With r2SCAN+U, we obtain for inverse spinel cobalt ferrite (space group P4₁22, No. 91) a shear modulus of 72 GPa and a Young's modulus of 193 GPa.
With r2SCAN, we obtain for MnRh₂Hg (space group P2₁/m, No. 11) a largest atomic moment of 3.64 μB, a magnetisation of 0.00 T and a size of the spin polarisation at Fermi level of 0.00 %.
With r2SCAN, we obtain for LaBe2Ge2 (space group I4/mmm) a volume of 17.2 Å³/atom.
With LDA, we obtain for Ni₅Be₄Si₂ (space group Immm, No. 71) a bulk modulus of 200 GPa.
With r2SCAN+rVV10, we obtain for tetraphosphorus trisulfide (P₄S₃) (space group Pnma, No. 62) a calculated band gap of 2.55 eV.
With r2SCAN+rVV10, we obtain for ordered In₀.₅Ga₀.₅N (space group Pmc2₁, No. 26) a volume of 13.2 Å³/atom.
Calculations on Pd₂CuB (space group Cmcm, No. 63) with r2SCAN yield a net moment of 0.00 μB/atom.
With HSE06, we obtain for Tl₄HfSe₄ (space group P1̄, No. 2) a calculated least direct gap of 1.91 eV.
With r2SCAN, we obtain for molybdenum sulfoselenide (MoSeS) (space group P6̄m2, No. 187) a bulk modulus of 38 GPa.
With the study of adsorption in HSE06 (starting from r2SCAN's structures), we obtain for the (001) surface of NdBi2CuO4Cl2 (space group I-4m2) (slab: large) an adsorption energy of CO by HSE06 of -0.79 eV.
With r2SCAN, we obtain for BaAl3Ge (space group P4/mmm) a bulk modulus of 47 GPa.
Calculations on Fe5GeSi2 (space group Cmcm) with r2SCAN yield a largest atomic moment of 2.92 μB, a magnetisation of 0.00 T, a size of the spin polarisation at Fermi level of 0.00 % and a lead of parallel spins over the best other order of -9 meV per magnetic atom.
With r2SCAN, we obtain for rhombohedral perovskite praseodymium orthoaluminate an energy of formation of -3.56 eV/atom.
Calculations on strontium monoxide (SrO) (space group P6₃/mmc, No. 194) with r2SCAN yield a density of 5.00 g/cm³, an energy above competing phases of 53 meV/atom and a cohesive energy of 5.24 eV/atom. Experimentally, SrO (Fm-3m) has a cohesive energy of 240.9 kcal/mol (experimental atomization energy per formula unit). Experimentally, SrO (cubic, Fm-3m) has a density of 4.99 g/cm³ (single crystal, 300 K).
Calculations on K2Si4O9 (space group R3m) with HSE06 yield a calculated least direct gap of 5.68 eV.
Calculations on YGaTe (space group P-3m1) with r2SCAN+rVV10 yield an energy of formation of -1.01 eV/atom.
Calculations on a neutral Nb vacancy in NbPdSi (space group Pnma) with r2SCAN+rVV10 yield a change of the net moment by a vacancy of 0.00 μB.
Calculations on TaBr₃Cl (space group C2/m, No. 12) with HSE06 yield a calculated least direct gap of 2.07 eV, a calculated band gap with spin-orbit coupling of 2.04 eV, a density of 4.38 g/cm³ and an energy above competing phases of 28 meV/atom.
With r2SCAN, we obtain for VW₂O₆ (space group P4₂/mnm, No. 136) a volume of 10.8 Å³/atom.
Calculations on the (100) face of alpha-lead(II) tellurite with r2SCAN yield a surface energy of 0.22 J/m2.
Calculations on Sc₃Fe₅Co (space group P3̄m1, No. 164) with r2SCAN yield an energy of formation of -0.23 eV/atom.
Calculations on Cu₂IrO₅ (space group C2/c, No. 15) with r2SCAN yield a net moment of 0.00 μB/atom.
With r2SCAN, we obtain for Ca₄Y₆ZnGe₆ (space group P3̄1m, No. 162) an energy of formation of -0.80 eV/atom.
Calculations on S vacancy in Li2Cu2HgZnSn2S8 (space group P-4) with the study of a defect in HSE06 (with r2SCAN's lattice and size correction) yield a defect's acceptor level by HSE06, above the valence-band top of 1.86 eV and a distance of the anion vacancy's deepest level from a band edge, by HSE06 of 0.07 eV.
With r2SCAN+rVV10, we obtain for NaHf₄Cu₂Si₄As₂Se₂Cl (space group I4/mmm, No. 139) a density of 7.66 g/cm³, a cohesive energy of 5.22 eV/atom and a states at Fermi level of 0.16 per eV per atom.
With r2SCAN+rVV10, we obtain for SnGe₂As₃ (space group C2/m, No. 12) a volume of 25.3 Å³/atom.
Calculations on As2O5 (space group P21/c) with HSE06 yield an energy of formation of -1.06 eV/atom. Experiment gives As2O5 (P212121) a formation enthalpy of -915.9 kJ/mol (298 K).
With r2SCAN, we obtain for Ca₃Ga₂Te₂O₁₂ (space group I4̄2d, No. 122) a net moment of 0.00 μB/atom.
Calculations on SrCuSb (space group P63/mmc) with HSE06 yield a calculated least direct gap of 0.97 eV and a calculated band gap with spin-orbit coupling of 0.22 eV.
Calculations on the (0001) face of HgSn(BO₃)₂ (space group R3̄, No. 148) with r2SCAN+rVV10 (remark: about 1.1 eV more on a face of like energy) yield a semilocal ionisation energy of 6.50 eV and a semilocal electron affinity of 4.10 eV.
Calculations on Sc₃ZrGaSi₂Te (space group Cmcm, No. 63) with r2SCAN+rVV10 yield a shear modulus of 55 GPa and a Young's modulus of 133 GPa.
With r2SCAN, we obtain for ScHfCo6B4 (space group Pmmm) a volume of 10.0 Å³/atom.